rev-vdW-DF2 predicts that SiH(CH3)3 on Cu(111) has a nearest-neighbour H_ads–Cu_surf distance of 1.73 angstrom, an intramolecular C–Si bond length of the adsorbed species of 1.87 angstrom and an intramolecular Si–H bond length of the adsorbed species of 1.55 angstrom.